Simulation summary

ordered Sr0.5Ca0.5CuO2 (No. 38)
functional: r²SCAN
electron DOS effective mass: 11 m_e
effective density of states in the conduction band at room temperature: 8.9e+20 per cm³
energy separation to the next conduction band of the same spin: 0.29 eV
m_h*: 0.90 m_e
effective hole mass for density of states calculations: 4.0 m_e
effective DOS N_v (T = 300 K): 2e+20 per cm³